Calculations on a surface Hf atom (bonded to 4 F and O, and to N of the adsorbate; 0.1 Å above the adsorbate-free surface's top heavy atom) beside intact adsorbed Hf(NEtMe)4 on surface-fluorinated (1̄11)-oriented monoclinic HfO₂ (fluorine areal density 18.3 nm⁻²) (surface coverage 0.76 nm⁻²) with PBEsol ΔSCF on r2SCAN+rVV10 geometries (remark: its lab check passed, but had no case like this; the surface is metastable, as it has a lower form; a bond of the surface opens; less sure, as electrons probably drifted into a level that the hole pulls down; less sure for a transition metal in a compound) yield a ΔBE(Hf 4f7/2) vs. the substrate peak of 0.40 eV.